crystal & system & theory & result \\
\hline
second intermediate in the aqueous cleavage of the Sn-O bond of Sn(OH)3-OIn(OH)2(H2O) (a cluster model of an oxide of In, Ga, Zn or Sn, such as IGZO or ITO) by H2O2 (keeping its O-O bond) & 3 further explicit waters, etchant at 1 mol/L, a path on which the metal first binds the new group; at this point: with the bond whole and a new group other than water on the metal & B3LYP-D4/C-PCM & tin–oxygen separation along the bond to the leaving group 2.167 Å \\
third transition state in the aqueous cleavage of the Sn-O bond of Sn(CH3)(OH)2-OSn(OH)2CH3 (a cluster model of a tin-oxo resist) by HF & 3 further explicit waters, etchant at 1 mol/L, a path on which the metal first binds the new group; at this point: 3 H transfers & B3LYP-D4/C-PCM & tin–oxygen separation along the bond to the leaving group 2.233 Å; magnitude of the imaginary frequency ν‡ 544 cm-1 \\
the third transition state in the aqueous cleavage of the Sn-O bond of Sn(OH)3-OSi(OH)3 (a cluster model of a silicate of Sn) by F⁻ & 3 further explicit waters, etchant at 1 mol/L, a path on which the metal first binds the new group; at this point: Sn-O breaks & B3LYP-D4/C-PCM & tin–oxygen separation along the bond to the leaving group 3.331 Å; magnitude of the imaginary frequency ν‡ 48 cm-1 \\
first intermediate in the aqueous cleavage of the Sn-O bond of Sn(CH3)(OH)2-OSn(OH)2CH3 (a cluster model of a tin-oxo resist) by HF & 3 further explicit waters, etchant at 1 mol/L, a path on which the metal first binds the new group; at this point: with the bond whole and a new group other than water on the metal & B3LYP-D4/C-PCM & tin–oxygen separation along the bond to the leaving group 1.986 Å; tin–fluorine distance in the new bond 2.072 Å; angle θ between the newly formed bond and the bond to the leaving group (LG) 91 deg \\
gaseous Sn(OMe)4 & name: tetramethoxotin & ωB97X-D3(BJ) & Sn–O distance (center to ligand) 1.939 Å; minimum bond angle θ(O–Sn–O) 107 deg; maximum O-Sn-O angle 115 deg \\
intermediate in the aqueous cleavage of the Sn-O bond of Sn(OH)3-OZn(OH)(H2O)2 (a cluster model of an oxide of In, Ga, Zn or Sn, such as IGZO or ITO) by F⁻ & 3 further explicit waters, etchant at 1 mol/L, a path on which the metal first binds the new group; at this point: with the bond whole and a new group other than water on the metal & B3LYP-D4/C-PCM & tin–oxygen separation along the bond to the leaving group 2.129 Å; tin–fluorine distance in the new bond 2.048 Å; angle θ between the newly formed bond and the bond to the leaving group (LG) 87 deg \\
second intermediate in the aqueous cleavage of the Sn-O bond of Sn(OH)3-OSn(OH)2CH3 (a cluster model of a tin-oxo resist) by H2O2 (keeping its O-O bond) & 3 further explicit waters, etchant at 1 mol/L, a path on which the metal first binds the new group; at this point: with the bond whole and a new group other than water on the metal & B3LYP-D4/C-PCM & tin–oxygen separation along the bond to the leaving group 2.229 Å \\
gaseous Sn(OH)4 & - & PBE0-D3(BJ) & interatomic distance between the central tin atom and the oxygen atom of the ligand 1.945 Å; IAO partial charge of the central Sn atom 1.89 e; central-atom Sn charge from Bader charge analysis 2.48 e \\